DFT results

compound  space group  system  method  remark  result  experiment
PdPt2Ni8  C2/m  -  EAM (force field)  -  G_VRH 64.97 GPa; modulus of elasticity (Hill average) 175.2 GPa; ν_H 0.348; v_L (polycrystal) 4.739 km s⁻¹; polycrystalline transverse sound velocity 2.288 km s⁻¹; θ_D^el 336.8 K  -
AlMg2LiSe4  I-4  -  SevenNet-l3i5 (machine-learned potential)  -  G_VRH 15.53 GPa; modulus of elasticity (Hill average) 41.08 GPa; c11 51.04 GPa; c12 33.67 GPa; c13 31.49 GPa; c33 51.98 GPa  -
Hg4BeSe3S2  Imm2  -  PET-OMat-S (machine-learned potential)  -  G_VRH 18.59 GPa; modulus of elasticity (Hill average) 49.67 GPa; ν_H 0.336; v_L (polycrystal) 3.263 km s⁻¹; polycrystalline transverse sound velocity 1.621 km s⁻¹; θ_D^el 182.6 K  -
ZnCo2Lu3  P4/mmm  -  PET-OMat-S (machine-learned potential)  -  G_VRH 40.02 GPa; modulus of elasticity (Hill average) 101.7 GPa; c11 136.9 GPa; c12 56.82 GPa; c13 47.86 GPa; c33 97.87 GPa  -
lanthanum disilicate  P21  -  SevenNet-0 (machine-learned potential)  -  G_VRH 63.58 GPa; modulus of elasticity (Hill average) 157.1 GPa; ν_H 0.236; v_L (polycrystal) 5.663 km s⁻¹; polycrystalline transverse sound velocity 3.331 km s⁻¹; θ_D^el 483.5 K  -
NiSr3O4  R-3c  -  rigid-ion Morse (force field)  -  G_VRH 35.52 GPa; modulus of elasticity (Hill average) 91.71 GPa; c11 128.1 GPa; c12 51.42 GPa; c13 43.22 GPa; c33 126.7 GPa  -
zinc metatitanate  Pnma  -  DFT (r2SCAN)  -  G_VRH 104.0 GPa; modulus of elasticity (Hill average) 268.8 GPa; ν_H 0.292; v_L (polycrystal) 8.097 km s⁻¹; polycrystalline transverse sound velocity 4.387 km s⁻¹  -
B6P2AsSb3  P3m1  -  SevenNet-l3i5 (machine-learned potential)  -  G_VRH 65.94 GPa; modulus of elasticity (Hill average) 167.4 GPa; c11 204.0 GPa; c12 78.56 GPa; c13 68.13 GPa; c33 254.3 GPa  -
HgBa2P2  Cmc21  -  PET-OMAD-S (machine-learned potential)  -  G_VRH 20.36 GPa; modulus of elasticity (Hill average) 51.68 GPa; ν_H 0.269; v_L (polycrystal) 3.272 km s⁻¹; polycrystalline transverse sound velocity 1.839 km s⁻¹; θ_D^el 196.9 K  -
lead telluride  Cmcm  -  DFT (LDA)  -  G_VRH 21.32 GPa; modulus of elasticity (Hill average) 55.43 GPa; energy relative to the NiAs-type phase 1.82 meV/atom; ν_H 0.300; v_L (polycrystal) 2.998 km s⁻¹; polycrystalline transverse sound velocity 1.603 km s⁻¹  PbTe (Fm-3m): Young's modulus = 58 GPa, longitudinal speed of sound = 2910 m/s (300 K, ultrasonic pulse-echo), transverse speed of sound = 1610 m/s (300 K, ultrasonic pulse-echo); PbTe (cubic, Fm-3m): Poisson's ratio = 0.27 (293 K, polycrystal average from single-crystal data); PbTe (rock salt, Fm-3m): shear modulus = 21.1 GPa (ultrasonic sound velocity)
CoIrScGe  F-43m  on the lattice of ScIrCoSn  PET-OMat-S (machine-learned potential)  -  G_VRH 29.07 GPa; modulus of elasticity (Hill average) 80.68 GPa; c11 157.1 GPa; c12 101.5 GPa; c44 29.96 GPa; ν_H 0.388  -
Hg2Sn2Se3Te  R3m  -  PET-OMat-S (machine-learned potential)  -  G_VRH 5.92 GPa; modulus of elasticity (Hill average) 16.30 GPa; ν_H 0.378; v_L (polycrystal) 2.195 km s⁻¹; polycrystalline transverse sound velocity 0.973 km s⁻¹; θ_D^el 101.6 K  -
CoMo  Pm-3m  on the lattice of TiCo  EAM (force field)  -  G_VRH 74.57 GPa; modulus of elasticity (Hill average) 196.0 GPa; c11 254.0 GPa; c12 136.7 GPa; c44 87.54 GPa; ν_H 0.314  -
Cu9Pd2Pt  I4/mmm  I4/mmm order with 67% unlike pairs  EAM (force field)  -  G_VRH 38.85 GPa; modulus of elasticity (Hill average) 104.5 GPa; largest normal-mode wavenumber at the simulation cell's Brillouin-zone center 270.6 cm-1; ΔE relative to the P4/mmm configuration 7.695 meV/atom; ν_H 0.345; v_L (polycrystal) 3.865 km s⁻¹  -
Ta5Se4  I4/m  -  PET-OMAD-S (machine-learned potential)  -  G_VRH 72.81 GPa; modulus of elasticity (Hill average) 186.6 GPa; c11 217.4 GPa; c12 96.78 GPa; c13 103.3 GPa; c33 240.8 GPa  -
Ag2HgSiSeTe3  Cm  -  DFT (PBEsol)  -  G_VRH 12.95 GPa; modulus of elasticity (Hill average) 35.23 GPa; ν_H 0.360; v_L (polycrystal) 3.022 km s⁻¹; polycrystalline transverse sound velocity 1.415 km s⁻¹; θ_D^el 154.2 K  -
TlCs4As3  Pmm2  -  PET-MAD-S 1.6 (machine-learned potential)  -  G_VRH 6.94 GPa; modulus of elasticity (Hill average) 18.32 GPa; ν_H 0.320; v_L (polycrystal) 2.322 km s⁻¹; polycrystalline transverse sound velocity 1.194 km s⁻¹; θ_D^el 115.5 K  -
Cu2NiSiSe4  Pmn21  -  MACE-MPA-0 (machine-learned potential)  -  G_VRH 21.51 GPa; modulus of elasticity (Hill average) 58.08 GPa; ν_H 0.350; v_L (polycrystal) 4.191 km s⁻¹; polycrystalline transverse sound velocity 2.013 km s⁻¹; θ_D^el 245.3 K  -
HfYGe  I4/mmm  -  PET-MAD-S 1.6 (machine-learned potential)  -  G_VRH 49.84 GPa; modulus of elasticity (Hill average) 123.6 GPa; c11 123.3 GPa; c12 62.53 GPa; c13 47.65 GPa; c33 151.0 GPa  -
Fe3Cr5  Cmmm  -  DFT (LDA)  doubtful  G_VRH 124.3 GPa; modulus of elasticity (Hill average) 328.5 GPa; ν_H 0.322; v_L (polycrystal) 7.450 km s⁻¹; polycrystalline transverse sound velocity 3.820 km s⁻¹; θ_D^el 583.2 K  -
Ni2VSi3  R3m  -  PET-OMat-S (machine-learned potential)  -  G_VRH 63.12 GPa; modulus of elasticity (Hill average) 165.9 GPa; c11 234.1 GPa; c12 98.79 GPa; c13 106.2 GPa; c33 248.4 GPa  -
bismuth selenobromide  P63mc  -  rev-vdW-DF2  -  G_VRH 12.24 GPa; modulus of elasticity (Hill average) 31.05 GPa; c11 52.29 GPa; c12 19.92 GPa; c13 12.01 GPa  -
AgNi2IO6  R3  -  PET-OMat-S (machine-learned potential)  not the ground state  G_VRH 37.10 GPa; modulus of elasticity (Hill average) 100.9 GPa; c11 200.5 GPa; c12 107.4 GPa; c13 75.16 GPa; c33 169.1 GPa  -
half-Heusler titanium nickel tin  -  -  SevenNet-0 (machine-learned potential)  -  G_VRH 34.91 GPa; modulus of elasticity (Hill average) 95.70 GPa; c11 186.4 GPa; c12 91.51 GPa; c44 28.37 GPa; ν_H 0.370  shear modulus = 67.5 GPa (half-Heusler, isotropic polycrystal, printed as c44, RUS), Young's modulus = 171.6 GPa (half-Heusler, polycrystal, RUS), Poisson's ratio = 0.271 (half-Heusler, polycrystal, RUS)
Cr2ScGe2  I4/mmm  -  hybrid DFT (HSE06)  doubtful: the cell is unstable against strain in DFT  G_VRH 43.35 GPa; modulus of elasticity (Hill average) 112.4 GPa; ν_H 0.297; v_L (polycrystal) 5.163 km s⁻¹; polycrystalline transverse sound velocity 2.776 km s⁻¹; θ_D^el 356.3 K  -
PtCo6Ir  P-6m2  -  MACE-MPA-0 (machine-learned potential)  -  G_VRH 106.9 GPa; modulus of elasticity (Hill average) 276.6 GPa; c11 381.8 GPa; c12 165.3 GPa; c13 126.3 GPa; c33 413.8 GPa  -
RuSr2LiO6  I4/m  -  SevenNet-0 (machine-learned potential)  -  G_VRH 31.92 GPa; modulus of elasticity (Hill average) 86.21 GPa; c11 150.2 GPa; c12 60.56 GPa; c13 79.44 GPa; c33 124.4 GPa  -
CrLi2NaF6  R-3  -  SevenNet-l3i5 (machine-learned potential)  -  G_VRH 25.86 GPa; modulus of elasticity (Hill average) 66.61 GPa; c11 86.29 GPa; c12 33.02 GPa; c13 33.08 GPa; c33 100.5 GPa  -
AgAu4Sb  C2/m  -  PET-MAD-S 1.6 (machine-learned potential)  doubtful: it relaxed to a cell whose proportions differ from the given one's by over 8%  G_VRH 13.11 GPa; modulus of elasticity (Hill average) 37.79 GPa; ν_H 0.441; v_L (polycrystal) 2.896 km s⁻¹; polycrystalline transverse sound velocity 0.941 km s⁻¹; θ_D^el 119.5 K  -
Mg2CdZnTe4  C2  -  PET-OMat-S+D3(BJ) (machine-learned potential)  -  G_VRH 13.70 GPa; modulus of elasticity (Hill average) 36.91 GPa; largest normal-mode wavenumber at the simulation cell's Brillouin-zone center 281.6 cm-1; ΔE relative to the P-4m2 configuration -2.933 meV/atom; ν_H 0.347; v_L (polycrystal) 3.508 km s⁻¹  -
ZrMg2SiO6  R3  -  DFT (r2SCAN)  -  G_VRH 117.4 GPa; modulus of elasticity (Hill average) 296.7 GPa; c11 380.0 GPa; c12 139.3 GPa; c13 125.0 GPa  -
In3PAs2  I-4m2  -  GFN1-xTB (tight binding)  -  G_VRH 16.87 GPa; modulus of elasticity (Hill average) 46.10 GPa; c11 84.11 GPa; c12 37.84 GPa; c13 49.67 GPa; c33 73.02 GPa  -